DFT results

Task: estimate the optB88-vdW//rev-vdW-DF2 result for hydrogenation of the surface acac ligand to Hacac* by H₂O₂*, leaving OOH*, on Pt(111) (Hacac: acetylacetone (enol), acac: acetylacetonate) (remark: the same calculation in rev-vdW-DF2 missed its lab check; a lower minimum lies just before the saddle; the top lies below the separated reactants or products).
Answer: E_TS − E_IS, with the reactants adsorbed separately as the initial state -0.17 eV

Q: What does RPBE//rev-vdW-DF2 give for the reaction MoO2Br2* + Si* → MoO2Br* + SiBr* on Si-terminated Mo3Si(110) precovered with 11.8 O per nm² (1.35 nm² surface supercell) (remark: the surface itself rearranges; the layer rearranges into a higher form than its reference, and a lower one may exist; the layer has a lower arrangement that the search missed; the barrier may be too low, as DFT didn't follow the whole path; DFT didn't follow the whole path)?
A: The E_TS − E_IS, with the reactants adsorbed separately as the initial state is 1.49 eV.

Task: estimate the r²SCAN+rVV10//rev-vdW-DF2 result for the reaction Al(CH3CH(CH2)CH3)2* + CuI* → Al(CH3CH(CH2)CH3)2I* + Cu* on Al/Cu-terminated θ-CuAl2(101) (remark: the same calculation in rev-vdW-DF2 missed its lab check; only an estimate, as no saddle converged).
Answer: E_TS − E_IS, with the reactants adsorbed separately as the initial state 0.35 eV

Q: What does optB88-vdW//rev-vdW-DF2 give for the reaction MoO2(acac)2* + O* → MoO2(CH3C(O)CHC(CH2)O)(acac)* + OH* on Mo(321) (acac: acetylacetonate) (remark: the same calculation in rev-vdW-DF2 missed its lab check; the barrier may be far too high, as the path may not begin at the reactant's lowest pose)?
A: The E_TS − E_IS, with the reactants adsorbed separately as the initial state is 1.46 eV.

Task: estimate the RPBE//rev-vdW-DF2 result for the reaction of adsorbed AlH(CH₃)₂ with adsorbed CuCl to form adsorbed AlH(CH₃)₂Cl and an adsorbed copper atom on Al/Cu-terminated η2-CuAl(001), with cell axes ordered b < c < a.
Answer: E_TS − E_IS, with the reactants adsorbed separately as the initial state 0.71 eV

Task: estimate the RPBE//rev-vdW-DF2 result for the reaction of Al(CH₃)* with H* forming Al* and CH₄* on Al/Ru-terminated RuAl(110).
Answer: E_TS − E_IS, with the reactants adsorbed separately as the initial state 1.94 eV

Task: estimate the r²SCAN+rVV10//rev-vdW-DF2 result for the reaction H2* + Cl* → HCl* + H* on Si-terminated tetragonal MoSi2(112) precovered with 8.1 Cl per nm² (1.24 nm² cell) (remark: the same calculation in rev-vdW-DF2 missed its lab check on clean surfaces' barriers; the surface itself rearranges; the layer rearranges into a lower form than its reference; the layer has a lower arrangement that the search missed; may include a further rebuilding of the surface).
Answer: E_TS − E_IS, with the reactants adsorbed separately as the initial state 1.23 eV and reverse activation energy relative to the separately adsorbed products 1.34 eV

Q: What does r²SCAN+rVV10//rev-vdW-DF2 give for the reaction of adsorbed HCOOH with adsorbed O to give adsorbed HCOO and adsorbed OH on Ru(101̄5) pre-covered with 8.9 O atoms per nm² (1.35 nm² surface supercell) (remark: the same calculation in rev-vdW-DF2 missed its lab check on clean surfaces' barriers; the layer rearranges into a higher form than its reference, and a lower one may exist; the search may have missed a lower arrangement of the layer; a lower minimum lies just before the saddle)?
A: The E_TS − E_IS, with the reactants adsorbed separately as the initial state is 0.00 eV.